{"formula": "MoVS2Se2", "sg": "P3m1", "case": "under 3 GPa", "xc": "DFT-r2SCAN", "D(E) averaged from about 0.2 eV below to about 0.2 eV above E_F [states/eV per atom]": 0.158, "spin polarisation in the vicinity of the Fermi level [%]": -62.48, "largest local magnetic moment (spin contribution) [μ_B]": 0.990}
{"formula": "LaTaN2O", "sg": "Pmc21", "xc": "DFT-HSE06", "remark": "doubtful: it includes the strain energy of another functional's geometry", "enthalpy of formation [eV/atom]": -2.08}
{"formula": "CoVO3", "sg": "Cmcm", "xc": "MVS", "total magnetic moment per atom [μB per atom]": 0.80}
{"formula": "CdGaAsS", "sg": "R3m", "xc": "DFT (LDA)", "V/N [Å^3/atom]": 23.1}
{"formula": "ordered Cd0.25Zn0.75S0.75Te0.25", "sg": "P3m1", "xc": "DFT (LDA)", "remark": "doubtful: the gap is so narrow that the bands may be crossed or inverted", "calculated E_g (direct) [eV]": 0.064}
{"formula": "YPd6Si", "sg": "P4/mmm", "xc": "HSE12s", "calculated energy band gap [eV]": 0.00}
{"formula": "CaMg5P4", "sg": "P-3m1", "xc": "DFT (LDA)", "mean electronic dielectric constant ε_∞": 8.749, "static refractive index n(0) averaged over directions": 2.958, "birefringence Δn (n_e − n_o)": 0.107}
{"formula": "B3As2N", "sg": "Cmc2_1", "xc": "DFT-PBEsol", "ε(0)": 10.4}
{"formula": "V2Al3", "sg": "C2/m", "case": "-2% [001] uniaxial strain", "xc": "DFT-PBEsol", "V/N [Å^3/atom]": 14.1}
{"formula": "gamma′-TiCo3", "case": "(111)-plane biaxial strain: -1.2%", "xc": "MN15-L", "remark": "doubtful", "total magnetic moment per atom [μB per atom]": 0.68}
{"formula": "SrZrO3", "sg": "R3c", "xc": "DFT-HSE06", "calculated energy band gap [eV]": 5.31}
{"formula": "ordered Ba2Sb0.75As0.25", "sg": "Amm2", "xc": "DFT-r2SCAN", "enthalpy of formation [eV/atom]": -1.07}
{"formula": "MoWO5", "sg": "Amm2", "xc": "MACE-MPA-0 (machine-learned potential)", "remark": "without LO-TO splitting", "highest Γ-point phonon frequency [cm^-1]": 714}
{"formula": "Rb2SeCl4IBr", "sg": "I4mm", "xc": "DFT-r2SCAN", "V/N [Å^3/atom]": 32.0}
{"formula": "TiTaCoAl5", "sg": "P4/mmm", "xc": "DFT-HSE06", "remark": "not the ground state", "elastic stiffness c13 [GPa]": 67.36, "elastic stiffness c33 [GPa]": 228.4, "elastic stiffness c44 [GPa]": 101.0, "largest local magnetic moment (spin contribution) [μ_B]": 2.415, "Poisson's ratio (Voigt–Reuss–Hill average)": 0.218, "polycrystalline longitudinal elastic wave velocity v_l [km s⁻¹]": 6.542}
{"formula": "Ba2SrCa7Cd2", "sg": "I4mm", "xc": "DFT-PBEsol", "bulk modulus [GPa]": 18}
{"formula": "InGaSSe", "sg": "R3m", "case": "-3% biaxial strain in the (0001) plane", "xc": "vdW-DF3-opt1", "V/N [Å^3/atom]": 23.9}
{"formula": "NbVRuC", "sg": "P-3m1", "xc": "DFT-PBEsol", "remark": "without LO-TO splitting", "highest Γ-point phonon frequency [cm^-1]": 689}
{"formula": "BaSrMg", "sg": "Imma", "xc": "MS-PBEl", "remark": "doubtful: it includes the strain energy of another functional's geometry", "enthalpy of formation [eV/atom]": 0.04}
{"formula": "Rb2AgCl7", "sg": "I4/mmm", "xc": "DFT-r2SCAN", "remark": "doubtful", "mean electronic dielectric constant ε_∞": 5.147, "static refractive index n(0) averaged over directions": 2.269}
{"formula": "Cs3K2AgSb2", "sg": "R-3m", "xc": "DFT (LDA)", "remark": "doubtful", "direction-averaged hole mass m_h (harmonic mean) [m_e]": 1.039}
{"formula": "CrB-type YGe", "case": "-1.2% [100] uniaxial strain", "xc": "optB88-vdW", "D(E) averaged from about 0.2 eV below to about 0.2 eV above E_F [states/eV per atom]": 0.547, "⟨v_F⟩ [10⁵ m/s]": 4.313, "E_strain [meV atom⁻¹]": 0.998, "uniaxial stress (tension positive) [GPa]": -1.209}
{"formula": "TaRh2Ni", "sg": "P4/mmm", "xc": "DFT (LDA)", "D(E) averaged from about 0.2 eV below to about 0.2 eV above E_F [states/eV per atom]": 0.833, "⟨v_F⟩ [10⁵ m/s]": 2.803}
{"formula": "Zr2Pt2GaSb", "sg": "I-42d", "xc": "PET-OMat-S (machine-learned potential)", "enthalpy of formation [eV/atom]": -1.00}